Simulation summary

formula; case; theory; result
CHCHCHCHCHO adsorbed on the Co (0001) facet; -; rev-vdW-DF2; "shortest C–Co bond length between adsorbate and surface 1.94 angstrom; shortest H–Co bond length between adsorbate and surface 1.84 angstrom; shortest O–Co bond length between adsorbate and surface 1.94 angstrom; maximum C–C bond distance in the adsorbate 1.45 angstrom; longest carbon-hydrogen bond length in the adsorbate 1.16 angstrom; d_C–O of the adsorbed species 1.31 angstrom"
CHNH on the Co/Si-terminated (100) surface of CoSi; -; rev-vdW-DF2; "shortest C–Co bond length between adsorbate and surface 1.85 angstrom; shortest N–Si bond length between adsorbate and surface 1.84 angstrom; d_C–H of the adsorbed species 1.10 angstrom; d_C–N of the adsorbed species 1.32 angstrom; d_N–H of the adsorbed species 1.02 angstrom"
CO on clean CoSi2(111) with a Si-Co-Si trilayer termination; molecular adsorption, coverage 0.91 nm⁻²; vdW-DF2; shortest bond from adsorbate C to surface Co 1.79 angstrom
CHNC(CH3)NC on the Al/Co-terminated (110) surface of CoAl; -; rev-vdW-DF2; "shortest C–Co bond length between adsorbate and surface 1.77 angstrom; shortest C–Al bond length between adsorbate and surface 2.44 angstrom; shortest N–Co bond length between adsorbate and surface 1.92 angstrom; longest carbon-nitrogen bond length in the adsorbate 1.37 angstrom; d(C–C) in the adsorbate 1.49 angstrom"